hexagonal-diamond germanium, ε_biax = +3.6% in the (10-10) plane; Tersoff (force field); lowest ω_opt(Γ) (< 0 if imaginary) 109.9 cm⁻¹